HSE06@PBE predicts that monoclinic AlGa₆P₂As₅ [Cm] (-1% uniaxial strain along [100]) (remark: doubtful: the k-mesh, or the interpolation on it, may be too coarse) has a computed band gap of 1.46 eV.